{"formula": "AgZnBi", "sg": "C2/m", "xc": "optB88-vdW", "electronic density of states near the Fermi level (within about 0.2 eV) [states/eV per atom]": 0.270}
{"formula": "Ta1 V2", "sg": "Cmmm", "xc": "SOGGA", "electronic density of states near the Fermi level (within about 0.2 eV) [states/eV per atom]": 1.590}
{"formula": "Al1 Co6 Ga2", "sg": "C2/m", "xc": "HSE06 hybrid DFT", "electronic density of states near the Fermi level (within about 0.2 eV) [states/eV per atom]": 0.230, "spin polarization near the Fermi level [%]": -16.91, "largest local magnetic moment (spin contribution) [μB]": 1.817}
{"formula": "Nb1 Ni5 Ru1 W1", "sg": "Pmm2", "xc": "DFT-LDA", "electronic density of states near the Fermi level (within about 0.2 eV) [states/eV per atom]": 1.235}
{"formula": "La1 Pd5", "sg": "F-43m", "xc": "r2SCAN meta-GGA", "electronic density of states near the Fermi level (within about 0.2 eV) [states/eV per atom]": 0.810, "VRH shear modulus G [GPa]": 34.59, "modulus of elasticity (Hill average) [GPa]": 95.53, "elastic stiffness constant C11 [GPa]": 172.8, "elastic stiffness constant C12 [GPa]": 114.0, "elastic stiffness constant C44 [GPa]": 38.55}
{"formula": "Co2 Pd3 Ru1", "sg": "P3m1", "xc": "DFT (PBEsol)", "electronic density of states near the Fermi level (within about 0.2 eV) [states/eV per atom]": 1.297, "spin polarization near the Fermi level [%]": -30.05, "largest local magnetic moment (spin contribution) [μB]": 1.838}
{"formula": "Co1 Cu3 Sc4", "sg": "P4/mmm", "xc": "DFT (PBEsol)", "electronic density of states near the Fermi level (within about 0.2 eV) [states/eV per atom]": 0.744, "spin polarization near the Fermi level [%]": -0.41, "VRH shear modulus G [GPa]": 44.67, "modulus of elasticity (Hill average) [GPa]": 117.2, "elastic stiffness constant C11 [GPa]": 155.0, "elastic stiffness constant C12 [GPa]": 75.94}
{"formula": "Al2 Co4 Mo1 Ta1", "sg": "P4/mmm", "case": "-1.5% equibiaxial strain in (001)", "xc": "r2SCAN+SOC", "electronic density of states near the Fermi level (within about 0.2 eV) [states/eV per atom]": 0.285, "largest local magnetic moment (spin contribution) [μB]": 1.239, "magnitude of the largest atomic orbital magnetic moment [μB]": 0.040}